compound & symmetry & system & method & remark & calculated band gap [eV] & experimental value \\
\hline
Ag$_2$Ga$_2$GeO$_6$ & C2/m, monoclinic & under 6 GPa & hybrid DFT (HSE06) & - & 2.59 & - \\
copper nickel oxide (Cu$_2$NiO$_2$) & R$\bar{3}$m, rhombohedral & - & HISS & doubtful: it relaxed to a cell whose proportions differ from the given one's by over 8% & 0.00 & - \\
Cs$_5$CuO$_2$Te & P4/mmm, tetragonal & under 1 GPa & hybrid DFT (HSE06) & - & 1.96 & - \\
TlSe-type InGaTe2 & I4/mcm & +2% biaxial strain in the (110) plane & LAK & - & 0.32 & - \\
monoclinic ordered Zn$_{0.2}$Hg$_{0.8}$S$_{0.2}$Se$_{0.2}$Te$_{0.6}$ & Cm & - & CAM-B3LYP & - & 2.22 & - \\
barium calcium silver arsenide (BaCaAg$_2$As$_2$) & C2/m, monoclinic & - & evGW0@r2SCAN & - & 0.27 & - \\
Ta$_6$C$_3$N & R3, rhombohedral & - & hybrid DFT (HSE06) & - & 0.00 & - \\
intermetallic WMoPt$_2$Al$_4$ & Pmmm, orthorhombic & - & hybrid DFT (HSE06) & - & 0.00 & - \\
RbAg2YCl6 & R-3 & on the lattice of KAg2YCl6 & evGW@r2SCAN & - & 6.42 & - \\
Rb4SSe & P4/mmm & - & vdW-DF-cx & - & 1.96 & - \\
ZrAl & Cmcm & on the lattice of ZrSi & hybrid DFT (HSE06) & - & 0.00 & unstrained ZrAl (Cmcm): band gap 0 eV (metallic, no gap) \\
intermetallic TiPdSn & P6$_3$/mmc, hexagonal & - & hybrid DFT (HSE06) & - & 0.00 & - \\